DFT results

- ordered Ga$_{0.5}$Al$_{0.5}$N (space group Pmmn, orthorhombic), at 2 GPa: r2SCAN meta-GGA a 2.915 Å, unit-cell parameter b 4.118 Å, unit cell dimension c 5.840 Å, calculated density 5.909 g/cm³, average distance from each atom to its closest neighbor 2.032 Å, shortest Al nearest-neighbour distance 2.015 Å